First-principles data

near-interface dangling-bond defect on a Si atom bonded to three other Si atoms, in HfO2/SiO2 on (001) silicon, 0.4 Å into the Si from interface 1, the upper (001) face of Si against SiO2, total charge +1, reaction: Si-H + H on an anion → bare Si + H2; r2SCAN (remark: one path at one site in one model; the same calculation in HSE06 missed its lab check); E_TS − [E(DB⁰) + E(H2, gas) + E(h⁺ at Si VBM)]: 0.99 eV